First-principles data

Calculations on the (110) surface of Pd2CaSb (space group Pnma) (7.8 Å film) with HISS yield a calculated bandgap of 0.00 eV.
Calculations on Ca4GeS5 (space group I4) with HSE06 yield a unit-cell edge length a of 8.968 Å, a length of lattice vector c of 5.687 Å, a mass density of 2.856 g/cm^3, an average distance from each atom to its closest neighbor of 2.735 Å and a ⟨dNN⟩ for S of 2.733 Å.
Calculations on Ru2YGeP (space group I4mm) with HSE06 yield a density of electronic states g(E) within roughly 0.4 eV on either side of the Fermi level of 0.284 states/eV per atom.
Calculations on Hf-site In (InHf) in cubic HfFeF6 (1 in 4) with MS-PBEl (remark: doubtful: it includes the strain energy of another functional's geometry) yield a ΔE_sub of 4.40 eV.
With HSE06, we obtain for a (010) film of MoRuNi (about 8 Å thick (on the ordered crystal's own axes)) a WF of 4.80 eV.
Calculations on Al5Pd2Zr (space group I4/mmm) with r2SCAN yield a density of electronic states g(E) within roughly 0.2 eV on either side of the Fermi level of 0.188 states/eV per atom.
With vdW-DF2, we obtain for VTi2S3 (space group P6322) a density of electronic states g(E) within roughly 0.4 eV on either side of the Fermi level of 0.928 states/eV per atom and an enthalpy of mixing ΔH_mix from the P63/mmc end members TiS and VS of -4.160 meV/atom.
Calculations on the (100) surface of GaZn3Ba (space group I4mm) (4.5 Å film) with BEEF-vdW (remark: doubtful: it includes the strain energy of another functional's geometry) yield a specific surface energy of 0.72 J/m2.
Calculations on Se-site Te (TeSe) (5-fold site) in Y2CaSe4 (space group P2/m) (1 in 16) with HSE06 yield a calculated largest Eg near the Fermi energy of 1.966 eV and a calculated energy gap between occupied and unoccupied states of 1.966 eV.
Calculations on a neutral Mo-on-Si antisite (MoSi) (next to 4 Mo, 2 Si and 4 Ta) in Mo2WTa2Si3 (space group C2/c) (32-atom cell) with r2SCAN yield a density of electronic states g(E) within roughly 0.4 eV on either side of the Fermi level of 0.540 states/eV per atom.
Calculations on the (001) surface of Hf2N (space group Pnnm) (6.4 Å film) with r2SCAN yield a density of electronic states g(E) within roughly 0.2 eV on either side of the Fermi level of 0.753 states/eV per atom.
With r2SCAN, we obtain for Al-site Ge (GeAl) in AlFe2CrB4 (space group Pmmm) (1 in 4) a unit-cell edge length a of 2.906 Å, a b of 2.914 Å, a length of lattice vector c of 8.029 Å, a mean distance between the dopant and its 2 nearest neighbours of 2.257 Å and a lattice volume change on a per-atom basis of -0.001 %.
Calculations on a neutral Ba vacancy in NaBa4CuC2O10 (space group I-42m) (36-atom cell) with PBEsol yield a total spin magnetic moment of the cell of 2 μB and a largest on-site spin moment of 0.422 μB.
With mBEEF, we obtain for In-site Al (AlIn) in InNi4Zr (space group F-43m) (1 in 4) a density of electronic states g(E) within roughly 0.4 eV on either side of the Fermi level of 0.775 states/eV per atom.
With MACE-MPA-0 (machine-learned potential), we obtain for the (100) surface of SnCaS2 (space group P4/nmm) (8.1 Å film) a specific surface energy of 0.37 J/m2.
With PBEsol, we obtain for Si-site Ga (GaSi) (site 5 of 5) in NiCo2HfSi5 (space group P3m1) (1 in 20) a ΔE_sub of 0.34 eV.